Relaxed structures from a DFT study of a Si dangling bond (backed by two Si and one Ge, a centre of the Pb family) near the interface of SiO2 on Si0.75Ge0.25(001) strained to Si

They can include metastable forms and reference structures, such as a clean host or a free molecule. Learned potentials proposed many of the starting structures, and made any amorphous part.

A reaction's end (Ge20H8O69SSi113), relaxed in r2SCAN:
211
Lattice="10.8886 0 0 0 10.8886 0 0.5327 0.1803 30.2467" pbc="T T T"
O 2.819 8.21 0.143
O 8.33 2.723 0.237
Si 4.43 4.122 0.631
Si 1.663 7.112 0.585
Si 3.94 9.331 0.621
Si 1.297 1.296 0.709
Si 7.461 7.39 0.737
Si 9.153 9.117 0.729
Si 7.258 1.579 0.76
Si 9.449 3.79 0.824
Si 2.822 5.421 1.824
Si 8.326 5.538 1.95
Si 5.587 8.211 1.923
Si 2.835 0.052 1.965
Si 0.101 8.214 1.953
Si 5.694 2.78 2.056
Si 8.298 10.858 2.082
Si 0.047 2.616 2.168
Si 4.207 6.783 3.237
Si 4.219 1.415 3.319
Si 1.505 4.081 3.298
Si 1.471 9.566 3.33
Si 7.008 4.167 3.388
Si 9.701 6.819 3.36
Si 6.853 9.559 3.391
Si 9.613 1.286 3.507
Si 2.869 8.177 4.63
Si 2.873 2.772 4.696
Ge 0.139 5.418 4.739
Ge 5.531 5.457 4.727
Si 8.294 8.196 4.694
Si 8.31 2.764 4.764
Ge 0.122 10.829 4.827
Ge 5.508 10.916 4.774
Ge 1.512 1.409 6.134
Si 4.186 4.09 6.14
Ge 1.532 6.844 6.107
Ge 6.938 6.851 6.128
Si 4.148 9.503 6.117
Ge 6.926 1.419 6.157
Si 9.657 4.068 6.158
Si 9.604 9.487 6.175
Si 10.999 2.734 7.539
Si 5.539 2.763 7.529
Si 8.293 5.433 7.498
Si 2.859 5.456 7.521
Si 5.532 8.2 7.51
Si 10.997 8.159 7.509
Si 2.834 10.876 7.502
Si 8.283 10.895 7.528
Si 4.175 1.377 8.839
Si 9.62 1.38 8.903
Si 1.496 4.079 8.868
Si 6.938 4.089 8.879
Si 4.19 6.839 8.894
Si 9.642 6.794 8.852
Si 1.464 9.527 8.863
Si 6.902 9.544 8.872
Si 2.855 2.725 10.222
Si 8.282 8.163 10.183
Si 8.277 2.753 10.284
Ge 5.554 5.437 10.268
Ge 10.986 5.412 10.252
Si 2.835 8.219 10.253
Ge 5.509 10.916 10.251
Ge 10.974 10.864 10.275
Si 4.182 4.045 11.637
Ge 1.486 6.821 11.645
Si 9.566 9.475 11.616
Ge 1.514 1.375 11.656
Ge 6.86 1.423 11.697
Si 9.638 4.073 11.689
Ge 6.963 6.84 11.66
Si 4.147 9.582 11.671
Si 11.024 2.723 13.027
Si 2.885 5.423 12.987
Si 10.907 8.127 12.993
Si 5.548 8.242 12.964
Si 8.194 10.814 12.965
Si 5.463 2.772 13.144
Si 8.31 5.446 13.071
Si 2.835 10.921 13.127
Si 9.596 1.268 14.215
Si 4.271 6.83 14.278
Si 1.406 9.441 14.307
Si 1.538 4.093 14.361
Si 6.915 4.139 14.435
Si 6.841 9.536 14.425
Si 9.615 6.821 14.482
Si 4.113 1.436 14.6
Si 8.272 2.619 15.59
Si 2.79 8.05 15.577
Si 10.893 10.767 15.6
Ge 11.038 5.401 15.784
Ge 5.756 5.742 15.811
Si 8.244 8.238 15.805
Ge 5.494 10.888 15.921
Si 2.957 3.051 15.966
O 1.019 0.961 16.314
Si 9.884 3.65 16.887
Si 3.895 9.444 17.027
Si 7.24 1.181 17.117
Si 4.212 4.654 17.115
Si 1.778 6.564 17.075
Si 9.383 9.786 17.098
Si 0.619 2.1 17.403
O 2.016 2.926 17.37
Ge 6.928 7.178 17.513
H 2.729 10.144 17.614
O 8.331 10.947 17.635
O 3.019 5.66 17.651
H 9.425 4.058 18.222
O 6.793 2.111 18.389
O 5.086 4.197 18.418
O 1.076 7.286 18.355
O 9.941 9.009 18.439
S 3.896 1.471 18.554
Si 5.285 8.524 18.642
O 11.158 1.289 18.765
H 4.668 0.44 18.907
H 2.783 0.887 19.012
Si 10.625 7.709 19.144
Si 6.314 3.458 19.161
O 9.602 6.44 19.183
O 7.562 4.494 19.31
Si 8.024 6.058 19.421
O 5.802 9.839 19.53
O 4.74 7.477 19.789
Si 10.922 1.237 20.358
O 5.834 3.032 20.631
O 11.077 8.147 20.634
O 9.343 1.142 20.742
O 0.689 2.575 20.944
O 0.751 10.77 20.917
O 7.798 6.433 21.004
Si 5.661 10.309 21.095
O 4.717 0.698 21.351
O 3.272 2.894 21.405
Si 4.573 7.567 21.402
Si 4.752 2.304 21.581
Si 11.021 9.435 21.61
O 7.125 10.72 21.581
O 1.599 4.919 21.669
O 3.039 7.212 21.754
Si 8.642 0.216 21.885
Si 1.779 3.305 21.875
O 4.992 9.062 21.882
O 9.467 9.72 21.966
O 5.521 6.526 22.182
Si 7.065 6.121 22.423
Si 2.327 6.027 22.592
O 7.133 4.563 22.887
O 0.916 9.133 22.983
O 5.296 2.595 23.08
O 8.707 1.006 23.281
O 1.447 2.821 23.379
O 3.475 5.211 23.384
O 7.673 7.028 23.621
O 1.331 6.654 23.692
Si 6.307 3.567 23.88
H 1.952 3.186 24.113
Si 0.693 8.058 24.172
O 10.023 7.803 24.422
Si 8.116 1.238 24.758
O 7.277 2.624 24.763
O 5.444 4.484 24.904
Si 3.972 5.138 24.907
Si 8.603 7.268 24.925
O 7.197 10.841 25.169
O 1.36 8.599 25.523
O 2.849 4.182 25.591
O 4.034 6.611 25.557
O 8.767 5.858 25.723
O 9.377 1.425 25.752
O 7.999 8.41 25.913
O 5.468 8.844 25.949
H 2.812 10.611 26.033
Si 6.906 9.582 26.161
O 0.792 2.715 26.384
Si 4.554 7.69 26.65
Si 2.147 9.456 26.646
Si 10.19 2.26 26.866
Si 2.067 3.579 26.868
O 9.378 3.635 27.18
Si 8.985 5.213 27.195
O 3.268 8.448 27.284
O 3.11 2.613 27.631
O 5.276 4.167 27.648
O 6.945 10.194 27.665
O 1.643 4.814 27.809
O 5.401 6.849 27.757
O 1.097 9.992 27.758
O 10.187 6.051 27.917
O 5.388 1.461 27.952
O 7.604 5.371 28.014
O 10.378 1.237 28.116
Si 4.581 2.825 28.26
Si 6.026 5.457 28.314
Si 6.162 0.252 28.719
Si 0.585 5.556 28.777
Si 11.042 10.8 28.793
O 9.929 9.783 29.401
O 1.379 6.766 29.498
H 7.712 7.334 29.548
O 5.101 10.222 29.528
O 7.221 0.961 29.702
O 4.46 3.112 29.849
O 10.925 4.476 29.838
O 5.788 5.372 29.923
H 2.357 2.443 29.991
O 0.997 0.358 30.092

A reaction's end (Ge20H8O69SSi113), relaxed in r2SCAN:
211
Lattice="10.8886 0 0 0 10.8886 0 0.5327 0.1803 30.2467" pbc="T T T"
O 2.825 8.207 0.15
O 8.334 2.72 0.239
Si 4.423 4.117 0.631
Si 1.67 7.109 0.592
Si 3.947 9.328 0.626
Si 1.297 1.286 0.705
Si 7.464 7.386 0.749
Si 9.157 9.11 0.74
Si 7.261 1.572 0.753
Si 9.451 3.785 0.832
Si 2.826 5.42 1.834
Si 5.591 8.211 1.933
Si 2.84 0.051 1.967
Si 8.331 5.534 1.959
Si 0.108 8.212 1.961
Si 5.697 2.776 2.051
Si 8.302 10.858 2.085
Si 0.052 2.61 2.17
Si 4.211 6.785 3.249
Si 4.224 1.416 3.32
Si 1.507 4.08 3.303
Si 1.478 9.567 3.336
Si 7.008 4.164 3.391
Si 9.707 6.818 3.367
Si 6.859 9.562 3.396
Si 9.616 1.287 3.514
Si 2.877 8.184 4.643
Si 2.88 2.775 4.699
Ge 0.147 5.422 4.747
Ge 5.539 5.459 4.734
Si 8.303 8.2 4.699
Ge 5.516 0.033 4.779
Si 8.316 2.769 4.772
Ge 0.129 10.833 4.833
Ge 1.519 1.416 6.139
Si 4.191 4.095 6.146
Ge 1.538 6.849 6.117
Ge 6.947 6.856 6.133
Si 4.159 9.515 6.128
Ge 6.932 1.425 6.166
Si 9.665 4.077 6.167
Si 9.611 9.492 6.181
Si 11.014 2.747 7.548
Si 5.545 2.771 7.537
Si 8.305 5.447 7.508
Si 2.869 5.465 7.53
Si 5.547 8.21 7.517
Si 11.005 8.168 7.519
Si 2.846 10.893 7.513
Si 8.294 10.903 7.535
Si 4.177 1.4 8.86
Si 9.634 1.391 8.904
Si 1.509 4.094 8.885
Si 6.946 4.101 8.883
Si 4.205 6.849 8.898
Si 9.649 6.809 8.87
Si 1.48 9.536 8.867
Si 6.915 9.554 8.885
Si 8.294 8.181 10.21
Si 2.873 2.762 10.259
Si 8.288 2.765 10.279
Ge 11.001 5.429 10.267
Ge 5.57 5.452 10.277
Si 2.851 8.227 10.258
Ge 5.514 10.926 10.255
Ge 11 10.883 10.272
Si 9.603 9.502 11.62
Ge 1.526 1.393 11.67
Ge 6.865 1.441 11.688
Si 4.204 4.095 11.683
Si 9.643 4.084 11.688
Ge 1.51 6.835 11.66
Ge 6.968 6.848 11.682
Si 4.159 9.588 11.678
Si 8.214 10.844 12.942
Si 11.019 2.735 13.03
Si 5.545 8.246 12.988
Si 10.947 8.156 13.002
Si 2.906 5.478 13.053
Si 8.327 5.453 13.083
Si 2.854 10.933 13.131
Si 5.501 2.798 13.157
Si 9.572 1.304 14.221
Si 1.423 9.482 14.338
Si 1.534 4.1 14.361
Si 4.257 6.918 14.39
Si 6.901 9.532 14.386
Si 6.945 4.155 14.473
Si 9.652 6.837 14.462
Si 4.151 1.442 14.585
Si 10.874 10.806 15.58
Si 8.331 2.673 15.664
Si 2.807 8.213 15.735
Ge 11.089 5.46 15.78
Ge 5.764 5.747 15.845
Si 8.288 8.236 15.781
Si 2.957 3.037 15.931
Ge 5.614 10.918 15.853
O 0.957 1.061 16.238
Si 9.978 3.723 16.925
Si 7.295 1.173 17.135
Si 4.192 4.619 17.085
Si 1.81 6.603 17.12
Si 4.096 9.586 17.116
Si 9.419 9.773 17.09
Si 0.679 2.13 17.423
O 2.155 2.828 17.411
Ge 7.002 7.144 17.482
O 8.362 10.918 17.641
O 3.038 5.654 17.65
H 3.881 1.156 17.977
H 9.514 4.115 18.26
S 3.09 0.14 18.351
O 6.764 2.002 18.438
O 4.975 3.956 18.353
O 1.083 7.212 18.442
O 9.969 8.956 18.407
Si 5.444 8.512 18.643
O 11.044 1.324 18.73
Si 6.277 3.388 19.121
O 7.5 4.454 19.188
O 9.591 6.387 19.192
Si 10.602 7.662 19.166
Si 8.011 5.996 19.384
O 6.002 9.806 19.514
O 4.867 7.458 19.776
H 2.459 8.644 19.956
H 2.611 9.36 20.07
Si 10.844 1.26 20.329
O 5.801 3.074 20.615
O 9.267 1.19 20.737
O 10.977 8.121 20.667
O 0.636 2.59 20.912
O 0.634 10.777 20.888
O 7.758 6.323 20.969
Si 5.644 10.366 21.003
O 4.654 0.747 21.106
O 3.231 2.912 21.28
Si 4.604 7.607 21.377
Si 4.7 2.311 21.512
Si 10.91 9.447 21.591
O 1.573 4.93 21.656
O 3.079 7.179 21.692
O 7.021 10.868 21.659
Si 1.754 3.31 21.819
O 4.938 9.139 21.8
Si 8.576 0.259 21.882
O 9.344 9.724 21.903
O 5.547 6.625 22.24
Si 7.056 6.091 22.418
Si 2.337 6.036 22.555
O 7.044 4.529 22.874
O 5.215 2.545 23.032
O 0.813 9.181 22.965
O 8.753 0.992 23.303
O 1.482 2.793 23.323
O 3.468 5.206 23.36
O 1.362 6.711 23.645
O 7.758 6.96 23.591
Si 6.23 3.51 23.85
H 1.96 3.189 24.059
Si 0.697 8.092 24.154
O 10.054 7.786 24.49
O 7.212 2.567 24.718
Si 8.1 1.215 24.755
O 5.38 4.404 24.9
Si 3.937 5.118 24.892
Si 8.622 7.232 24.931
O 7.199 10.802 25.153
O 1.412 8.663 25.467
O 2.785 4.189 25.565
O 4.034 6.583 25.554
O 8.773 5.826 25.739
O 9.328 1.435 25.782
O 7.971 8.365 25.9
O 5.45 8.828 25.943
H 2.859 10.638 26.106
Si 6.895 9.553 26.15
O 0.769 2.699 26.394
Si 4.542 7.67 26.645
Si 2.164 9.467 26.65
Si 10.168 2.249 26.887
Si 2.046 3.571 26.86
O 9.372 3.626 27.225
Si 8.985 5.205 27.219
O 3.254 8.421 27.282
O 3.115 2.617 27.604
O 5.287 4.16 27.65
O 6.936 10.18 27.652
O 1.635 4.801 27.814
O 5.394 6.841 27.757
O 1.086 9.972 27.752
O 10.186 6.05 27.936
O 5.384 1.455 27.958
O 7.604 5.379 28.034
O 10.369 1.217 28.127
Si 4.578 2.823 28.253
Si 6.023 5.455 28.319
Si 6.165 0.243 28.712
Si 0.589 5.551 28.787
Si 11.041 10.781 28.795
O 9.931 9.765 29.41
O 1.39 6.758 29.504
O 5.109 10.215 29.532
H 7.713 7.334 29.56
O 7.232 0.951 29.692
O 4.444 3.116 29.843
O 10.932 4.475 29.853
O 5.779 5.372 29.928
H 2.349 2.43 29.98
O 1.003 0.339 30.092

A reaction's end (Ge20H8O69SSi113), relaxed in r2SCAN:
211
Lattice="10.8886 0 0 0 10.8886 0 0.5327 0.1803 30.2467" pbc="T T T"
O 2.821 8.188 0.15
O 8.335 2.701 0.242
Si 4.395 4.109 0.641
Si 1.661 7.096 0.594
Si 3.942 9.311 0.625
Si 1.286 1.266 0.704
Si 9.146 9.094 0.745
Si 7.254 1.56 0.754
Si 9.451 3.769 0.832
Si 7.458 7.369 0.756
Si 2.811 5.409 1.848
Si 5.587 8.195 1.937
Si 2.834 0.033 1.964
Si 5.688 2.765 2.045
Si 8.33 5.516 1.96
Si 0.102 8.198 1.962
Si 8.295 10.844 2.087
Si 0.055 2.598 2.172
Si 4.223 1.397 3.317
Si 1.505 4.062 3.316
Si 4.21 6.768 3.253
Si 1.478 9.547 3.338
Si 7.008 4.144 3.389
Si 9.708 6.798 3.369
Si 6.859 9.544 3.4
Si 9.62 1.268 3.511
Si 2.88 8.165 4.646
Si 2.885 2.754 4.703
Ge 5.543 5.441 4.736
Si 8.306 8.181 4.701
Si 8.32 2.749 4.771
Ge 0.147 5.404 4.754
Ge 0.133 10.815 4.834
Ge 5.518 10.905 4.779
Ge 1.53 1.389 6.143
Si 4.201 4.071 6.148
Ge 1.546 6.827 6.121
Ge 6.955 6.834 6.136
Si 4.167 9.493 6.129
Ge 6.941 1.402 6.167
Si 9.671 4.052 6.17
Si 9.62 9.47 6.182
Si 0.138 2.722 7.549
Si 5.56 2.75 7.54
Si 2.88 5.441 7.532
Si 8.315 5.423 7.511
Si 11.015 8.147 7.522
Si 5.557 8.189 7.518
Si 2.86 10.866 7.519
Si 8.305 10.88 7.537
Si 4.198 1.372 8.861
Si 9.651 1.364 8.906
Si 1.525 4.064 8.887
Si 6.962 4.076 8.888
Si 4.218 6.825 8.899
Si 9.663 6.784 8.872
Si 1.496 9.506 8.872
Si 6.93 9.53 8.887
Si 8.311 8.156 10.211
Si 2.896 2.731 10.259
Si 8.312 2.741 10.283
Ge 5.587 5.433 10.276
Ge 11.015 5.4 10.266
Si 2.863 8.193 10.266
Ge 5.538 10.904 10.263
Ge 11.021 10.858 10.276
Si 9.631 9.467 11.62
Ge 1.548 1.367 11.674
Ge 6.905 1.412 11.696
Si 4.234 4.06 11.676
Si 9.667 4.058 11.697
Ge 1.528 6.786 11.671
Ge 6.988 6.824 11.685
Si 4.176 9.56 11.673
Si 11.054 2.716 13.042
Si 10.961 8.109 13.005
Si 5.562 8.222 12.984
Si 8.267 10.821 12.951
Si 2.926 5.414 13.056
Si 8.347 5.428 13.089
Si 2.876 10.901 13.129
Si 5.548 2.785 13.153
Si 9.625 1.287 14.243
Si 1.442 9.434 14.325
Si 1.571 4.046 14.41
Si 4.273 6.865 14.361
Si 6.934 9.51 14.368
Si 6.984 4.138 14.501
Si 9.666 6.798 14.484
Si 4.201 1.419 14.553
Si 10.902 10.748 15.588
Si 8.391 2.658 15.689
Si 2.827 8.142 15.7
Ge 11.113 5.421 15.807
Ge 5.769 5.738 15.849
Si 8.274 8.198 15.783
Ge 5.669 10.918 15.813
Si 3.023 2.955 15.963
O 1.038 0.876 16.364
Si 10.077 3.642 16.971
Si 4.077 9.612 16.983
Si 7.318 1.168 17.133
Si 4.2 4.601 17.087
Si 9.407 9.744 17.064
Si 1.812 6.581 17.15
H 3.143 10.674 17.438
Si 0.784 2.022 17.479
O 2.306 2.615 17.465
Ge 6.938 7.194 17.502
O 8.381 10.907 17.639
O 3.027 5.607 17.665
H 9.621 4.02 18.32
O 6.781 2.003 18.432
O 5 3.974 18.358
O 9.984 8.949 18.376
O 1.079 7.17 18.483
Si 5.367 8.621 18.637
O 11.159 1.274 18.826
Si 6.3 3.393 19.11
O 7.526 4.462 19.16
O 9.572 6.412 19.194
Si 10.598 7.677 19.173
Si 7.991 6.018 19.378
O 5.952 9.92 19.487
S 2.601 9.653 19.651
H 2.834 10.969 19.674
O 4.921 7.522 19.792
Si 10.788 1.364 20.396
O 5.805 3.091 20.606
O 9.187 1.324 20.71
O 10.921 8.205 20.673
O 0.573 2.725 20.915
O 7.745 6.313 20.971
H 2.491 9.598 20.987
Si 5.593 10.467 20.977
O 4.542 0.811 21.059
O 0.474 10.922 21.125
O 3.194 3.005 21.23
Si 4.653 7.683 21.389
Si 4.654 2.377 21.478
O 6.921 0.205 21.623
O 1.585 5.052 21.617
Si 10.737 9.505 21.622
O 3.109 7.296 21.701
Si 8.49 0.366 21.835
Si 1.729 3.429 21.791
O 5.011 9.21 21.828
O 9.147 9.769 21.788
O 5.562 6.686 22.266
Si 7.059 6.103 22.426
Si 2.354 6.135 22.539
O 7.007 4.543 22.882
O 5.146 2.586 23.008
O 0.585 9.217 23.021
O 8.744 1.005 23.29
O 1.467 2.916 23.296
O 3.461 5.275 23.348
O 1.375 6.797 23.628
O 7.804 6.951 23.589
Si 6.184 3.516 23.841
H 1.954 3.296 24.035
Si 0.654 8.12 24.199
Si 8.074 1.215 24.739
O 7.157 2.548 24.691
O 10.073 7.704 24.653
O 5.34 4.404 24.902
Si 3.908 5.138 24.886
Si 8.596 7.198 24.978
O 7.188 10.789 25.132
O 1.44 8.743 25.444
O 2.742 4.205 25.534
O 4.011 6.588 25.573
O 9.294 1.448 25.772
O 8.678 5.785 25.779
O 7.929 8.35 25.909
O 5.418 8.838 25.946
Si 6.87 9.555 26.145
H 2.888 10.673 26.187
O 0.741 2.698 26.391
Si 4.527 7.673 26.659
Si 2.171 9.491 26.676
Si 2.021 3.576 26.839
Si 10.143 2.239 26.888
O 9.344 3.606 27.254
Si 8.949 5.181 27.257
O 3.238 8.417 27.301
O 3.102 2.63 27.576
O 6.917 10.195 27.639
O 5.27 4.167 27.657
O 1.617 4.805 27.797
O 5.397 6.847 27.759
O 1.073 9.961 27.77
O 10.164 6.036 27.94
O 5.359 1.458 27.97
O 10.347 1.194 28.116
O 7.588 5.355 28.102
Si 4.554 2.83 28.253
Si 6.002 5.457 28.341
Si 6.148 0.243 28.713
Si 0.574 5.542 28.785
Si 11.015 10.767 28.803
O 9.907 9.745 29.41
O 1.378 6.745 29.506
O 5.102 10.201 29.531
H 7.706 7.324 29.567
O 7.221 0.945 29.69
O 4.408 3.121 29.841
O 10.929 4.456 29.847
O 5.731 5.384 29.944
H 2.335 2.39 29.956
O 0.961 0.328 30.109

A reaction's end (Ge20H8O69SSi113), relaxed in r2SCAN:
211
Lattice="10.8886 0 0 0 10.8886 0 0.5327 0.1803 30.2467" pbc="T T T"
O 8.338 2.71 0.246
O 2.827 8.196 0.156
Si 4.418 4.111 0.633
Si 1.672 7.099 0.599
Si 3.945 9.319 0.634
Si 1.294 1.276 0.709
Si 9.154 9.102 0.744
Si 7.26 1.566 0.76
Si 9.456 3.775 0.837
Si 7.464 7.376 0.754
Si 2.827 5.411 1.844
Si 5.593 8.201 1.939
Si 2.836 0.039 1.974
Si 8.333 5.523 1.963
Si 0.107 8.202 1.964
Si 5.694 2.768 2.053
Si 8.301 10.848 2.091
Si 0.057 2.601 2.177
Si 4.225 1.404 3.325
Si 1.512 4.068 3.313
Si 4.216 6.774 3.255
Si 1.479 9.553 3.343
Si 7.011 4.151 3.393
Si 9.71 6.805 3.372
Si 6.862 9.55 3.405
Si 9.621 1.274 3.517
Si 2.881 8.17 4.648
Si 2.885 2.76 4.708
Ge 5.545 5.446 4.74
Si 8.307 8.186 4.706
Si 8.32 2.755 4.775
Ge 0.15 5.409 4.754
Ge 0.132 10.819 4.839
Ge 5.518 10.909 4.786
Ge 1.525 1.397 6.146
Ge 1.546 6.833 6.124
Ge 6.954 6.84 6.141
Si 4.162 9.498 6.135
Ge 6.939 1.41 6.171
Si 4.2 4.079 6.152
Si 9.671 4.059 6.172
Si 9.618 9.476 6.188
Si 5.557 2.757 7.544
Si 2.878 5.447 7.536
Si 8.312 5.428 7.516
Si 5.553 8.194 7.523
Si 11.014 8.152 7.526
Si 2.849 10.871 7.523
Si 8.301 10.887 7.542
Si 11.02 2.728 7.553
Si 4.19 1.378 8.859
Si 9.643 1.373 8.913
Si 1.52 4.072 8.888
Si 6.957 4.083 8.896
Si 4.213 6.831 8.906
Si 9.661 6.789 8.875
Si 1.483 9.515 8.883
Si 6.924 9.536 8.89
Si 8.306 8.162 10.211
Si 2.886 2.733 10.257
Si 8.302 2.744 10.293
Ge 5.58 5.438 10.287
Ge 11.013 5.407 10.27
Si 2.86 8.205 10.269
Ge 5.526 10.91 10.26
Ge 10.999 10.863 10.29
Si 9.596 9.479 11.64
Ge 1.543 1.368 11.675
Ge 6.88 1.416 11.7
Si 4.219 4.061 11.679
Si 9.666 4.062 11.698
Ge 1.522 6.805 11.669
Ge 6.986 6.835 11.689
Si 4.172 9.571 11.683
Si 11.047 2.712 13.04
Si 2.918 5.428 13.049
Si 10.956 8.132 13.004
Si 5.567 8.24 12.993
Si 8.201 10.812 12.979
Si 8.345 5.434 13.084
Si 2.87 10.91 13.141
Si 5.519 2.777 13.163
Si 9.6 1.272 14.217
Si 4.287 6.868 14.35
Si 1.441 9.446 14.339
Si 1.565 4.061 14.393
Si 6.973 4.131 14.475
Si 9.661 6.82 14.468
Si 6.864 9.528 14.453
Si 4.168 1.426 14.592
Si 10.894 10.773 15.584
Si 8.367 2.643 15.655
Si 2.824 8.12 15.684
Ge 11.1 5.434 15.776
Ge 5.793 5.736 15.831
Si 8.295 8.219 15.793
Si 3.004 2.994 15.971
Ge 5.553 10.922 15.95
O 0.984 1.019 16.248
Si 10.014 3.693 16.926
Si 7.323 1.169 17.142
Si 4.241 4.609 17.092
Si 1.826 6.553 17.117
Si 4.011 9.473 17.136
Si 9.435 9.753 17.095
Si 0.718 2.094 17.431
O 2.228 2.712 17.453
Ge 7.031 7.124 17.505
O 8.376 10.896 17.643
O 3.054 5.608 17.652
H 9.537 4.097 18.255
H 3.989 1.711 18.43
O 6.888 2.053 18.444
O 5.096 4.055 18.363
O 1.096 7.156 18.433
O 9.994 8.943 18.41
S 2.451 10.169 18.434
H 4.637 1.354 18.459
Si 5.441 8.492 18.629
O 11.044 1.321 18.741
Si 6.355 3.413 19.139
Si 10.659 7.672 19.18
O 7.586 4.463 19.284
O 9.627 6.414 19.273
Si 8.051 6.019 19.436
H 3.206 10.734 19.392
O 5.934 9.837 19.478
O 4.854 7.469 19.779
Si 10.844 1.302 20.339
O 5.821 3.048 20.603
O 9.268 1.227 20.747
O 11.089 8.181 20.653
O 0.628 2.651 20.883
O 0.657 10.846 20.937
O 7.747 6.384 21.005
Si 5.637 10.378 20.985
O 4.618 0.744 21.073
O 3.228 2.938 21.233
Si 4.587 7.629 21.374
Si 4.688 2.317 21.478
O 1.584 4.978 21.613
Si 10.936 9.488 21.589
O 7.018 10.891 21.616
O 3.049 7.253 21.686
Si 1.758 3.359 21.783
O 4.946 9.156 21.797
O 9.348 9.729 21.833
Si 8.576 0.262 21.861
O 5.511 6.635 22.242
Si 7.023 6.109 22.434
Si 2.317 6.087 22.533
O 7.011 4.538 22.86
O 5.186 2.54 23.005
O 0.784 9.229 22.996
O 8.745 0.95 23.305
O 1.491 2.84 23.287
O 3.439 5.254 23.349
O 1.32 6.739 23.616
O 7.7 6.963 23.631
Si 6.202 3.505 23.826
H 1.959 3.236 24.03
Si 0.661 8.111 24.155
O 10.013 7.802 24.47
Si 8.082 1.208 24.747
O 7.192 2.558 24.681
O 5.344 4.391 24.877
Si 3.912 5.128 24.877
Si 8.598 7.237 24.948
O 7.179 10.801 25.16
O 2.756 4.198 25.543
O 1.374 8.642 25.486
O 4.026 6.582 25.559
O 8.777 5.833 25.75
O 9.305 1.447 25.777
O 7.96 8.368 25.927
O 5.437 8.828 25.952
H 2.834 10.621 26.087
Si 6.88 9.555 26.163
O 0.756 2.694 26.388
Si 4.53 7.668 26.652
Si 2.143 9.457 26.651
Si 2.032 3.572 26.845
Si 10.154 2.248 26.885
O 9.365 3.628 27.231
Si 8.98 5.207 27.23
O 3.238 8.417 27.284
O 3.11 2.625 27.585
O 5.284 4.161 27.646
O 6.923 10.184 27.662
O 1.623 4.799 27.803
O 5.382 6.841 27.765
O 1.079 9.973 27.759
O 5.371 1.455 27.964
O 7.595 5.383 28.036
O 10.179 6.048 27.955
O 10.353 1.21 28.12
Si 4.567 2.827 28.249
Si 6.015 5.455 28.323
Si 6.154 0.246 28.722
Si 0.587 5.543 28.793
Si 11.027 10.78 28.799
O 9.92 9.759 29.413
O 1.395 6.744 29.51
O 5.101 10.214 29.542
H 7.713 7.324 29.566
O 7.224 0.953 29.697
O 4.428 3.122 29.838
O 10.938 4.46 29.856
O 5.774 5.368 29.931
H 2.352 2.412 29.978
O 0.983 0.34 30.097
